compound, symmetry, method, Kurtz–Perry effective second-harmonic generation coefficient dKP [pm/V], maximum SHG coefficient d for parallel pump and harmonic polarizations [pm/V], Miller's delta [pm/V]
Mg2ZnMoN4, I-42m, r2SCAN, 9.66, 13.2, 0.096
ZnBeSe2, P-4m2, r2SCAN, 8.00, 10.9, 0.065
La3Ga5SiO14, P3, r2SCAN, 1.56, 2.23, 0.078
Ba4BiPO, I4mm, r2SCAN, 18.3, 38.8, 0.053